Calculated properties

Within DFT-HSE06, an atomically thin sheet of Hf3S5Se is found to have an ionization potential of 6.7 eV.

Within DFT-PBE, a sheet of SnSe is found to have an ionization potential of 4.4 eV.